Crystal	Case	Functional	Remark	Passivation reaction energy referenced to H2 molecules, with the Fermi level at mid-gap of amorphous InGaZnO4 (negative = exothermic) [eV]
Sn_Ga-H complex near the a-SiO2/a-InGaZnO4 interface	at a depth of 0.2 Å in amorphous InGaZnO4 from interface 1	HSE	one site in one model; not checked against measurements	-1.72